{"formula": "MnP-type NiGe", "case": "(100)-oriented surface, 5.3 Å film", "xc": "r²SCAN+rVV10", "density of states within about 0.2 eV of the Fermi level [states/eV per atom]": 0.582}
{"formula": "TiSb2", "sg": "I4/mcm, tetragonal", "xc": "GGA-PBEsol", "remark": "doubtful", "density of states within about 0.2 eV of the Fermi level [states/eV per atom]": 0.284}
{"formula": "PtSSe", "sg": "P2_1/m, monoclinic", "xc": "rev-vdW-DF2", "remark": "doubtful", "density of states within about 0.2 eV of the Fermi level [states/eV per atom]": 0.153}
{"formula": "CuSe2", "sg": "Pnnm", "case": "(100) surface, 5.0 Å film", "xc": "PBE+D3(BJ)", "density of states within about 0.2 eV of the Fermi level [states/eV per atom]": 0.585}
{"formula": "TaWS4", "sg": "Cm", "case": "sheet, 1 layer", "xc": "PBE+D3(BJ)", "density of states within about 0.2 eV of the Fermi level [states/eV per atom]": 0.442}
{"formula": "SnPd2Ge", "sg": "Pmn2_1, orthorhombic", "xc": "LDA", "density of states within about 0.2 eV of the Fermi level [states/eV per atom]": 0.236}
{"formula": "Pd4S", "sg": "P-421c", "xc": "rev-vdW-DF2", "density of states within about 0.2 eV of the Fermi level [states/eV per atom]": 0.541}
{"formula": "WP2", "sg": "Cmc2_1, orthorhombic", "case": "(010)-oriented surface, 11.1 Å film", "xc": "GGA-PBE", "density of states within about 0.2 eV of the Fermi level [states/eV per atom]": 0.375}
{"formula": "MnP", "case": "thin film exposing the (100) face, about 8 Å thick, with Te for the outermost P", "xc": "r²SCAN", "density of states within about 0.2 eV of the Fermi level [states/eV per atom]": 0.461, "spin polarisation near the Fermi level [%]": -28.95, "largest spin moment on one atom [μB]": 3.080}
{"formula": "AlNiCu", "sg": "I4mm, tetragonal", "case": "(100)-oriented surface, 7.4 Å film", "xc": "GGA-PBE", "remark": "doubtful", "density of states within about 0.2 eV of the Fermi level [states/eV per atom]": 0.614}
{"formula": "AgIn", "case": "(100) film, about 12 Å thick ({101} on the underlying tetragonal axes), with Sn for the outermost In", "xc": "GGA-PBE", "remark": "doubtful", "density of states within about 0.2 eV of the Fermi level [states/eV per atom]": 0.414}
{"formula": "Hg2Rb", "sg": "Imma, orthorhombic", "case": "(100)-oriented surface, 10.6 Å film", "xc": "GGA-PBEsol", "density of states within about 0.2 eV of the Fermi level [states/eV per atom]": 0.530}
{"formula": "Ti2O", "case": "thin film exposing the (10-10) face, about 10 Å thick, with Ge for the outermost Ti", "xc": "PW91", "density of states within about 0.2 eV of the Fermi level [states/eV per atom]": 0.519}
{"formula": "TiNbRu2", "sg": "P4/mmm", "case": "(110) surface, 6.5 Å film", "xc": "GGA-PBEsol", "density of states within about 0.2 eV of the Fermi level [states/eV per atom]": 0.773}
{"formula": "CdGeSe3", "sg": "R3m", "case": "sheet, 1 layer", "xc": "GGA-PBE", "density of states within about 0.2 eV of the Fermi level [states/eV per atom]": 0.528}
{"formula": "Mo2Ta2CN", "sg": "I-4m2, tetragonal", "case": "(100)-oriented surface, 4.3 Å film", "xc": "GGA-PBE", "density of states within about 0.2 eV of the Fermi level [states/eV per atom]": 0.717}
{"formula": "CuAg", "sg": "P4/nmm, tetragonal", "xc": "GGA-PBEsol", "density of states within about 0.2 eV of the Fermi level [states/eV per atom]": 0.278, "mean Fermi velocity [10⁵ m/s]": 10.89}
{"formula": "Ti2CN", "sg": "P-3m1, trigonal", "xc": "AM05", "density of states within about 0.2 eV of the Fermi level [states/eV per atom]": 0.438, "mean Fermi velocity [10⁵ m/s]": 3.690}
{"formula": "AuCu3-type YSn3", "sg": "Pm-3m", "case": "(111) surface, 13.4 Å film", "xc": "GGA-PBEsol", "remark": "doubtful", "density of states within about 0.2 eV of the Fermi level [states/eV per atom]": 0.555}
{"formula": "V2CSi", "sg": "R-3m, rhombohedral", "case": "(11-20)-oriented surface, 4.3 Å film", "xc": "r²SCAN", "density of states within about 0.2 eV of the Fermi level [states/eV per atom]": 0.490}
{"formula": "HfZrN2", "sg": "Pmmn", "case": "(100) surface, 6.3 Å film", "xc": "GGA-PBEsol", "density of states within about 0.2 eV of the Fermi level [states/eV per atom]": 0.639}
{"formula": "tetragonal Fe2BaAs2", "xc": "GGA-PBE", "remark": "doubtful", "density of states within about 0.2 eV of the Fermi level [states/eV per atom]": 0.681}
{"formula": "Al4CuRh", "sg": "I422, tetragonal", "case": "(100)-oriented surface, 12.1 Å film", "xc": "GGA-PBE", "remark": "doubtful", "density of states within about 0.2 eV of the Fermi level [states/eV per atom]": 0.450}
{"formula": "VTaN2", "sg": "Imm2, orthorhombic", "case": "(100)-oriented surface, 5.8 Å film", "xc": "GGA-PBE", "density of states within about 0.2 eV of the Fermi level [states/eV per atom]": 0.767}